DFT results

TiAgAl3 (space group P3m1) by PET-MAD-S 1.6 (machine-learned potential) → bulk modulus 98 GPa
VCrPt4 (space group Pmmm), -1.5% uniaxial deformation along [010] by PBEsol+DMFT → largest local d moment surviving at long times in the paramagnet 2.551 Bohr magnetons, largest instantaneous d-shell magnetic moment 3.122 Bohr magnetons
Ga4BP4Sb (space group R3m) by LDA → cell volume per atom 19.4 Å³ per atom
LiAuF4 (space group I4/mcm) by SevenNet-l3i5 (machine-learned potential) (remark: without LO-TO splitting) → top zone-centre optical mode 534 cm-1
Cd7HgTe8 (space group P3m1) by PBEsol → lowest ω_opt(Γ) (< 0 if imaginary) 13.58 cm-1, κl,avg (300 K) 2.353 W/mK, basal-plane (⊥ c) lattice thermal conductivity at T = 300 K 2.468 W/mK, lattice thermal conductivity κL along c at 300 K 2.121 W/mK, average κL at 300 K (isotopically pure) 2.376 W/mK
Cs2CaCd2Se4 (space group C2/m), biaxial ε∥ = -1%, (010) plane by HSE06 → calculated minimum direct band gap 2.471 eV
Lu2TeH4 (space group R-3m) by MACE-MPA-0 (machine-learned potential) → lowest ω_opt(Γ) (< 0 if imaginary) 66.23 cm-1
KNa2ZnH5 (space group Immm) by AM05 → calculated minimum direct band gap 1.720 eV